Computed values

Compound & Symmetry & System & Theory & Remark & Result \\
\hline
gas-phase ligand exchange between IrCl(CO)₃ and Zn(C₂H₅)₂ to form Ir(C₂H₅)(CO)₃ and Zn(C₂H₅)Cl & - & - & ωB97X-D3(BJ) & - & 298 K reaction entropy at 1 bar 4.6 J/(mol K); zero-point energy difference (products minus reactants) 2.6 kJ/mol \\
near-interfacial V_O defect with one N atom added, a-Al₂O₃ on a-InGaZn₄O₇ & - & 0.2 Å into the a-InGaZn₄O₇ from interface 2 & hybrid DFT (HSE06) & one site in one model; a lower structure may be missing; includes a wider rearrangement of the stack; not checked against measurements & passivation reaction energy referenced to N₂ molecules, with the Fermi level at mid-gap of amorphous InGaZn₄O₇ (negative = exothermic) 1.16 eV; energy change on passivation from NH₃, evolving 3/2 H₂, with the Fermi level at midgap of amorphous InGaZn₄O₇ (exothermic < 0) 2.27 eV \\
gas-phase ion-pair process e + SnH₂F → SnH₂⁺ + F⁻ + e with the cation as an ion–neutral complex & - & - & B2GP-PLYP-D3(BJ)//ωB97X-D3(BJ) & not checked against measurements & thermochemical threshold E_th(0 K) 8.10 eV \\
gaseous TiCl3(OMe)⁻ & - & doublet, anion of: trichloro(methoxo)titanium & ωB97X-D3(BJ) & - & maximum Hirshfeld spin population on a single Cl atom 0.04; Hirshfeld spin on the OMe ligand 0.01 \\
SrSnO₃ crystallized in a perovskite lattice & - & (001)-oriented film under +2% biaxial strain, Pnma phase & r2SCAN+rVV10 & not checked against measurements & average bond length d_av of Sr 2.693 Å; min. Sr bond length 2.525 Å; ECoN(Sr) 8.3; maximum deviation of strontium from its ideal crystallographic position 0.15 Å; average bond length d_av of Sn 2.072 Å; min. Sn bond length 2.037 Å \\
Ru(0001) (clean surface) & - & reaction CHO2* → CHO* + O* at a full inhibitor layer of HCOOH (bound by HCOOH → CHO2* + ½ H2; 7.6 per nm²), 1.57 nm² surface unit cell & RPBE//r2SCAN+rVV10 & r2SCAN+rVV10 missed its lab check on layers' densities and losses; a higher saddle may lie on the way & energy barrier to reaction 2.13 eV \\
ordered Hf₀.₅Zr₀.₅O₂ & Pc, monoclinic & platinum-for-hafnium substitution, M_tot = 1 μ_B at q = -3, M_tot = 0 μ_B at q = -4 & HISS & it has rearranged away from the named sites; one charge is never the lowest (negative U); the host also self-traps holes; such values missed their lab check & vertical emission energy for radiative hole capture at charge state -4 2.87 eV; vertical absorption energy for exciting a valence band electron to the defect at charge -3 6.17 eV \\
Hf-doped layered hexagonal GaN with charge-compensating cation vacancies (Hf on 12.5%, vacancies on 4.17% of cation sites), layers held flat & - & σ = 0, single SQS configuration, Ga₄₀Hf₆N₄₈ & DFT (LDA) & not checked against measurements & relative energy with respect to the wurtzite phase 298.0 meV per formula unit \\
polar o-Hf₀.₅Zr₀.₅O₂ with 3.12% of the cations replaced by Be and 1.56% of the O sites left vacant as compensation & - & zero stress, single Zr₁₆Hf₁₅BeO₆₃ SQS, homogeneous polarization switching via the tetragonal phase & r2SCAN+rVV10 & this method missed its lab check; real films switch at far lower fields & intrinsic E_c from the steepest slope of the path (forward) 13.0 MV/cm; backward intrinsic coercive field (maximum-slope estimate from the switching path) 10.3 MV/cm \\
the reaction SiClOH* → SiOH* + Cl* on Si-terminated tetragonal MoSi2(112) & - & - & r2SCAN+rVV10//rev-vdW-DF2 & the same calculation in rev-vdW-DF2 missed its lab check & activation energy from the adsorbed reactant 0.42 eV \\
EtSH adsorbed on 4H-SiC(0001), with one OH on each top Si atom & - & coverage 1.02 per nm², intact & ωB97M-V//r2SCAN+rVV10 & not checked against measurements; an idealized termination & energy of adsorption, negative when adsorption is favorable -0.39 eV \\
thermal ALD of RuAl on Al-terminated RuAl(100) from Ru(acac)2(CO)2, then Al(C2H5)3 & - & doses: 10 Pa for 2 s then 100 Pa for 10 s, with 5 s purges, acac: acetylacetonate & a mean-field microkinetic model on rev-vdW-DF2 (worse than guessing on published processes) & this model missed its lab check; the model has no sink for the precursor's carbon, so any that stays limits growth; no growth of RuAl, with solid C favoured; that may be false, as this functional puts deposition too far uphill & net per-cycle Al growth at 100 °C 0.00 atoms/nm²; net per-cycle Ru growth at 100 °C 0.00 atoms/nm² \\